* cubic diamond (carbon), Y at a substitutional site (YC), charge 0, spin 1/2, about Cs symmetry, nucleus: C with 4 C at 1.49 to 1.59 Å and 1 Y at 2.43 Å, 1.49 Å from the atom with the most spin, mean of 2 alike: r2SCAN on HSE06 geometries (remark: in a test radical the isotropic part was over 25% off the all-electron value) ¹³C isotropic hyperfine parameter a_iso -12.8 MHz, ¹³C anisotropic hyperfine parameter b (A∥ = a + 2b) 1.26 MHz
* 4H-carborundum (P6_3mc), Si-site S (SSi), 4H polytype, charge -1, spin 1/2, on the quasi-cubic site of Si, about Cs symmetry, nucleus: C with 4 Si at 1.88 to 1.89 Å, 2.96 Å from the atom with the most spin, mean of 2 alike: HSE06 hybrid DFT ¹³C isotropic hyperfine parameter a_iso 20.8 MHz, ¹³C anisotropic hyperfine parameter b (A∥ = a + 2b) 0.31 MHz, Voronoi spin population of the atom 0.012 electrons, atomic s spin population ρs (PAW sphere) 0.003 electrons